Computed values

Crystal; Symmetry; Case; Theory; Remark; Result
Au₈CuGe₂; C2/m; -; HSE06 hybrid DFT; -; density of states within about 0.4 eV of the Fermi level 0.250 states/eV per atom
β1-Cu₃Al; Fm3̄m; -; DFT-LDA; -; density of states within about 0.4 eV of the Fermi level 0.266 states/eV per atom
Pt₅S₄Se₃Te₃; P3m1; neutral Teᵢ center, 45-atom cell; HSE06+D3(BJ); -; density of states within about 0.4 eV of the Fermi level 0.183 states/eV per atom
Cu₄BeZnGe₂Se₆Te₂; Pm; -; HSE06 hybrid DFT; doubtful: it includes the strain energy of another functional's geometry; formation energy -0.41 eV per atom